First-principles data

## spinel CuCo2O4
DFT (PBE) results
formation energy per atom: -0.95 eV/atom